Hf8Ru3Au (P4/mmm); DFT-HSE06; compression modulus: 152 GPa
InGa7Se7S (P3m1); PET-OMAD-S+D3(BJ) (machine-learned potential); compression modulus: 38 GPa